| compound | space group | system | functional | remark | initial-state Zn 2p binding-energy shift from the perfect crystal (one atom 2.8 Å from the defect's centre) [eV] | initial-state Zn 2p binding-energy shift from the perfect crystal (one atom 2.9 Å from the defect's centre) [eV] | initial-state Zn 2p binding-energy shift from the perfect crystal (mean over 2 atoms 3.6 Å from the defect's centre) [eV] | initial-state Zn 2p binding-energy shift from the perfect crystal (one atom 3.7 Å from the defect's centre) [eV] |
|---|---|---|---|---|---|---|---|---|
| wurtzite ZnO | P63mc | Sn on Zn's site next to Sn on Zn's site, charge +2 | r2SCAN meta-GGA | such values missed their lab check, which had only other elements | 1.21 | 1.26 | 0.94 | 0.85 |